First-principles data

VO$_2$F (No. 9); r2SCAN+U, of the electrons alone, at long wavelengths; birefringence Δn: 0.521; optical index n: 2.207
AgTaO$_3$ (No. 167); r2SCANh, of the electrons alone, at long wavelengths; birefringence Δn: 0.006; optical index n: 2.338
BeCN2 (I-4m2); r2SCANh, of the electrons alone, at long wavelengths; birefringence Δn: 0.624; optical index n: 1.847
Ga$_2$Se$_5$ (No. 58); r2SCANh, of the electrons alone, at long wavelengths; birefringence Δn: 0.830; optical index n: 2.892
Ga$_2$TiO$_5$ (No. 62); r2SCAN, of the electrons alone, at long wavelengths; birefringence Δn: 0.290; optical index n: 2.079
MoO$_3$ (No. 2); r2SCAN, of the electrons alone, at long wavelengths; birefringence Δn: 0.408; optical index n: 2.325 [experimental value: MoO3 (Pnma): refractive index 2.3]
brownmillerite-type Ca$_2$Al$_2$O$_5$; r2SCAN, of the electrons alone, at long wavelengths; birefringence Δn: 0.011; optical index n: 1.792
Ca$_7$(CN$_2$)$_3$F$_8$ (No. 11); r2SCANh, of the electrons alone, at long wavelengths; birefringence Δn: 0.239; optical index n: 1.618
LiSr$_2$Al(CN$_2$)$_4$ (No. 50); r2SCANh, of the electrons alone, at long wavelengths; birefringence Δn: 0.386; optical index n: 1.815
BaAgTiNbO$_6$ (No. 216); HSE06, of the electrons alone, at long wavelengths; birefringence Δn: 0.000; optical index n: 2.379
Mg2Ga2(CN2)5 (P-1); r2SCANh, of the electrons alone, at long wavelengths; birefringence Δn: 0.406; optical index n: 1.776
Cu$_2$ZnSiTe$_4$ (No. 121); HSE06+D3, of the electrons alone, at long wavelengths; birefringence Δn: 0.088; optical index n: 3.002